Computed values

gaseous PI3⁺, doublet, cation of: phosphorus triiodide by ωB97X-D3(BJ) -> phosphorus–iodine distance (centre to ligand) 2.327 Å, I-P-I bond angle 113 °